First-principles data

Formula; Space group; Method; Linear birefringence; Optical index n; measured
Rb2Pd(CN)4; P-1; HSE06, of the electrons alone, at long wavelengths; 0.190; 1.444; -
BiAsO4; P2_1/m; r2SCAN, of the electrons alone, at long wavelengths; 0.176; 2.034; BiAsO4 (β, I41/a): refractive index = 2.2 (at 589 nm, only one index listed)
rhombohedral AlF3; -; r2SCAN, of the electrons alone, at long wavelengths; 0.002; 1.398; refractive index = 1.385
LaOBr; P4/nmm; r2SCAN, of the electrons alone, at long wavelengths; 0.059; 2.100; LaOBr (tetragonal, P4/nmm): refractive index = 2 (Tb- or Tm-doped phosphor)